Simulation summary

| crystal | symmetry | system | theory | result |
|---|---|---|---|---|
| CsS3Sn | P-1 | (110) surface, 10.8 Å thick film | DFT-HSE06 | surface energy 0.14 J/m² |
| CoIn5 | I4/mcm | (100) surface, 6.9 Å thick film | DFT-HSE06 | WF 4.03 eV |